First-principles data

We ran r2SCAN+rVV10 on the reaction Mo(cht)(CO)3 → Mo(cht)(CO)2* + CO (Mo(cht)(CO)3 = tricarbonyl(cycloheptatriene)molybdenum) at a full inhibitor layer of acetic acid (bound by AcOH + OH* → C2H3O2* + H2O; 5.4 per nm²), less one molecule per cell, on amorphous Al2O3 with 7.2 OH per nm² (1.11 nm² cell) (remark: not checked against measurements; a spectator ligand has slipped on or left its metal; one patch of a glass that a learned potential made; the reference layer relaxed to a lower form; the slab has a lower form) and found that its TS energy relative to separated reactants is 1.72 eV, its Ea from the adsorbed state is 2.60 eV, its transition-state energy difference between the inhibited and uninhibited surfaces (inhibited − uninhibited, each at its best site) is 1.53 eV, its reaction energy from the separated reactants to the adsorbed products is 1.70 eV and its overall energy change of reaction from isolated reactants to isolated products is 1.63 eV. We ran r2SCAN+rVV10 on the reaction O-H* + MoO2Br2 → O-MoO2Br* + HBr at a full inhibitor layer of (dimethylamino)trimethylsilane (bound by SiMe3(NMe2) + H* → SiC3H9* + C2H7N; 2.8 per nm²) on non-crystalline SiO₂ with 4.1 surface OH groups per square nanometer (supercell area of 1.45 nm²) (remark: not checked against measurements; one patch of a glass that a learned potential made; the slab has a lower form) and found that its TS energy relative to separated reactants is 0.85 eV, its Ea from the adsorbed state is 1.32 eV, its transition-state energy difference between the inhibited and uninhibited surfaces (inhibited − uninhibited, each at its best site) is 0.90 eV, its reaction energy from the separated reactants to the adsorbed products is 0.13 eV and its overall energy change of reaction from isolated reactants to isolated products is 0.40 eV. When the reaction [C4H7O2]* + Ru(EtCp)2 → EtCp* + [C4H7O2]Ru(EtCp) (Ru(EtCp)2 = bis(ethylcyclopentadienyl)ruthenium) at a full inhibitor layer of butanoic acid (bound by nPrCOOH + NH2* → C4H7O2* + NH3; 4.3 per nm²) on non-crystalline Si₃N₄ with 4.3 surface NH₂ and 4.3 surface NH per square nanometer (supercell area of 1.16 nm²) is calculated with r2SCAN+rVV10 (remark: not checked against measurements; from a constrained structure, not a true saddle; its edge-sharing tetrahedra may be unusually reactive; one patch of a glass that a learned potential made; the slab has a lower form), the TS energy relative to separated reactants is 7.53 eV and the Ea from the adsorbed state is 8.37 eV. When the reaction [C2H5O]* + Hf(NMe2)4 → NMe2* + [C2H5O]Hf(NMe2)3 (Hf(NMe2)4 = tetrakis(dimethylamido)hafnium) at a full inhibitor layer of ethanol (bound by EtOH + OH* → C2H5O* + H2O; 5.9 per nm²), less one molecule per cell, on non-crystalline HfO₂ with 6.7 surface OH groups per square nanometer (supercell area of 1.19 nm²) is calculated with rev-vdW-DF2//r2SCAN+rVV10 (remark: not checked against measurements; a higher saddle may lie on the way; an unconfirmed saddle; one patch of a glass that a learned potential made), the TS energy relative to separated reactants is 1.67 eV and the Ea from the adsorbed state is 2.37 eV. When the reaction Ru(tmm)(CO)3 → Ru(tmm)(CO)2* + CO* (Ru(tmm)(CO)3 = tricarbonyl(trimethylenemethane)ruthenium) at a full inhibitor layer of thiophene (bound by thiophene → C4H3S* + ½ H2; 3.9 per nm²) on clean TiN(100) (supercell area of 1.78 nm²) is calculated with r2SCAN+rVV10 (remark: not checked against measurements; from a constrained structure, not a true saddle; its electronic state is in doubt; the top may be a constrained point on the way into the layer), the TS energy relative to separated reactants is 0.99 eV, the Ea from the adsorbed state is 1.80 eV and the transition-state energy difference between the inhibited and uninhibited surfaces (inhibited − uninhibited, each at its best site) is 1.76 eV. When the reaction Hf(MeCp)2Me(OMe) → C14H19HfO* + H* (by C-H scission; Hf(MeCp)2Me(OMe) = methoxo(methyl)bis(methylcyclopentadienyl)hafnium) on W(110) (clean surface) (supercell area of 1.13 nm²) is calculated with r2SCAN+rVV10 (remark: this method missed its lab check on barriers; crowded by its periodic images), the TS energy relative to separated reactants is -2.94 eV. When the reaction Ti(NMe2)4 → Ti(NMe2)3* + NMe2* (Ti(NMe2)4 = tetrakis(dimethylamido)titanium) at a full inhibitor layer of bis(dimethylamino)dimethylsilane (bound by SiMe2(NMe2)2 → SiC6H17N2* + ½ H2; 1.9 per nm²), less one molecule per cell, on bare Ru(0001) (1.57 nm² cell) is calculated with optB88-vdW//r2SCAN+rVV10 (remark: not checked against measurements; the inhibitors move aside, over an unknown barrier; the top may be a constrained point on the way into the layer), the TS energy relative to separated reactants is -0.16 eV and the transition-state energy difference between the inhibited and uninhibited surfaces (inhibited − uninhibited, each at its best site) is 2.12 eV. We ran optB88-vdW//r2SCAN+rVV10 on the reaction MoCl5 → MoCl4* + Cl* at a full inhibitor layer of butanethiol (bound by BuSH → C4H9S* + ½ H2; 5.9 per nm²) on Mo(110) (clean surface) (supercell area of 1.54 nm²) (remark: not checked against measurements; the inhibitors move aside, over an unknown barrier; the top may be a constrained point on the way into the layer) and found that its TS energy relative to separated reactants is 0.48 eV. We ran r2SCAN+rVV10 on the reaction Hf(NMe2)4 → C8H23HfN4* + H* (by C-H scission; Hf(NMe2)4 = tetrakis(dimethylamido)hafnium) at a full inhibitor layer of hexafluoroacetylacetone (enol) (bound by Hhfac → C5HO2F6* + ½ H2; 2.7 per nm²), less one molecule per cell, on Cu(111) (clean surface) (supercell area of 1.48 nm²) (remark: not checked against measurements; an unconfirmed saddle; the inhibitors move aside, over an unknown barrier) and found that its TS energy relative to separated reactants is -0.65 eV and its Ea from the adsorbed state is 0.52 eV.